Calculated properties

Q: What does PBEsol at r²SCAN's lattice give for substitutional silicon on the aluminum site (Si_Al) in w-aluminum nitride (C3v-symmetric defect, net charge +1)?
A: The average distance between the defect Si atom and 4 neighboring N atoms is 1.780 Å.